- 4H-carborundum (#186), F interstitial defect adjacent to a substitutional B impurity at the Si site (F_i–B_Si), 4H polytype, charge -1, spin 1/2, on the quasi-cubic site of Si, about C1 symmetry: HSE06 (remark: this charge is never the stable one) total net spin on boron atoms 0.01 electrons, total net spin on carbon atoms 0.76 electrons, total net spin on fluorine atoms 0.08 electrons, total net spin on silicon atoms 0.15 electrons
- c-boron nitride, substitutional Si impurity at the B site adjacent to a substitutional C impurity at the B site (Si_B–C_B), charge +1, spin 1/2, about Cs symmetry: DD-PBE0 on HSE06 geometries (remark: this charge is never the stable one) total net spin on boron atoms 0.16 electrons, total net spin on carbon atoms 0.61 electrons, total net spin on nitrogen atoms 0.22 electrons, total net spin on silicon atoms 0.01 electrons